{"compound": "ZrTaIr₂", "space_group": "P4/mmm", "system": "Co substitutional on Ir (Co_Ir), 1 out of 16", "method": "AM05", "remark": "doubtful: it includes the strain energy of another functional's geometry", "ΔE_sub [eV]": 1.02}
{"compound": "melilite-type strontium zinc silicate", "system": "Sb substitutional on Zn (Sb_Zn), 1 out of 4", "method": "PBEsol", "remark": "doubtful: two programs disagree under PBEsol", "ΔE_sub [eV]": 4.00}
{"compound": "Ta₄Pt₅Ge₅", "space_group": "P1", "system": "Si substitutional on Ge (Si_Ge) (9-fold site), 1 out of 10", "method": "HSE06", "remark": "doubtful: it includes the strain energy of another functional's geometry", "ΔE_sub [eV]": -0.18}
{"compound": "TaNb₂SiC₄", "space_group": "P3m1", "system": "N substitutional on C (N_C) (next to 3 Nb and 1 Si), 1 out of 16", "method": "PBEsol", "ΔE_sub [eV]": -2.02}
{"compound": "Zr3VTe8", "space_group": "R-3m", "system": "Bi substituting for Te (next to 1 V and 2 Zr), 1 in 16", "method": "rVV10", "ΔE_sub [eV]": 1.31}
{"compound": "Ag₃SbTe₄", "space_group": "C2/m", "system": "As substitutional on Te (As_Te) (next to 4 Ag and 2 Sb), 1 out of 12", "method": "PBEsol", "ΔE_sub [eV]": 0.55}
{"compound": "Sr₂SnF₈", "space_group": "C2/m", "system": "Ge substitutional on Sn (Ge_Sn), 1 out of 4", "method": "r²SCAN", "ΔE_sub [eV]": 0.24}
{"compound": "DyFe₄Cu₃O₁₂", "space_group": "Im3̄", "system": "Re substitutional on Fe (Re_Fe), 1 out of 8", "method": "HSE06", "remark": "doubtful: the cells may be in different spin or electronic states, so their differences needn't come from the stated change", "ΔE_sub [eV]": -6.79}
{"compound": "La₆IrCo", "space_group": "R3̄", "system": "Pd substitutional on Co (Pd_Co), 1 out of 4", "method": "AM05", "remark": "doubtful: it includes the strain energy of another functional's geometry", "ΔE_sub [eV]": -0.79}
{"compound": "3R β-CuCNS", "space_group": "R3m", "system": "Sb substitutional on S (Sb_S), 1 out of 8", "method": "LDA", "remark": "doubtful: it includes the strain energy of another functional's geometry", "ΔE_sub [eV]": 2.23}
{"compound": "SnS2", "space_group": "I41/amd", "system": "C substituting for S, 1 in 16", "method": "MACE-MPA-0 (machine-learned potential)", "ΔE_sub [eV]": 4.57}
{"compound": "Y₂PdCuAl₄", "space_group": "Amm2", "system": "Ni substitutional on Cu (Ni_Cu), 1 out of 4", "method": "LDA", "remark": "doubtful: it includes the strain energy of another functional's geometry", "ΔE_sub [eV]": -0.56}
{"compound": "BaNb₄O₆", "space_group": "P4/mmm", "system": "Ca substitutional on Ba (Ca_Ba), 1 out of 4", "method": "SevenNet-l3i5 (machine-learned potential)", "ΔE_sub [eV]": 0.67}
{"compound": "Y₅Ge₃", "space_group": "P6₃/mcm", "system": "Pd substitutional on Ge (Pd_Ge), 1 out of 12", "method": "MACE-MPA-0 (machine-learned potential)", "ΔE_sub [eV]": 0.86}
{"compound": "CaAgBi", "space_group": "Cmc2₁", "system": "Pt substitutional on Ag (Pt_Ag), 1 out of 8", "method": "LDA", "remark": "doubtful: it includes the strain energy of another functional's geometry", "ΔE_sub [eV]": -0.40}
{"compound": "Ga₂AsSb", "space_group": "Pmn2₁", "system": "Sn substitutional on Ga (Sn_Ga) (next to 1 As and 3 Sb), 1 out of 16", "method": "r²SCAN", "remark": "doubtful", "ΔE_sub [eV]": 1.38}
{"compound": "Ca4Al6O13", "space_group": "I-43m", "system": "C substituting for Al, 1 in 12", "method": "r²SCAN+D3(BJ)", "ΔE_sub [eV]": 7.84}
{"compound": "Mg2Zn3Se2Te3", "space_group": "Cm", "system": "Cu substituting for Zn (site 1 of 3), 1 in 9", "method": "MACE-MPA-0 (machine-learned potential)", "ΔE_sub [eV]": 0.97}
{"compound": "HfIr₂Zn", "space_group": "Fm3̄m", "system": "Ga substitutional on Zn (Ga_Zn), 1 out of 8", "method": "r²SCAN", "remark": "doubtful", "ΔE_sub [eV]": -0.03}
{"compound": "tetragonal copper cadmium germanium selenide", "system": "Pd substitutional on Ge (Pd_Ge), 1 out of 5", "method": "r²SCAN+D3(BJ)-ATM", "ΔE_sub [eV]": 1.26}
{"compound": "MnPd₉Ag₂", "space_group": "P4/mmm", "system": "Fe substitutional on Pd (Fe_Pd) (site 1 of 4), 1 out of 18", "method": "r²SCAN", "ΔE_sub [eV]": 0.06}
{"compound": "GaAl₂BP₄", "space_group": "Amm2", "system": "Zn substitutional on Al (Zn_Al), 1 out of 8", "method": "LDA", "remark": "doubtful: it includes the strain energy of another functional's geometry", "ΔE_sub [eV]": 1.20}
{"compound": "Fe3C-type Pt₃Si", "system": "Zn substitutional on Pt (Zn_Pt) (site 2 of 2), 1 out of 24", "method": "r²SCAN+rVV10", "remark": "doubtful: it includes the strain energy of another functional's geometry", "ΔE_sub [eV]": 0.36}
{"compound": "Mn5Si3-type Zr5Si3", "space_group": "P63/mcm", "system": "Pt substituting for Si, 1 in 12", "method": "r²SCAN", "ΔE_sub [eV]": 0.48}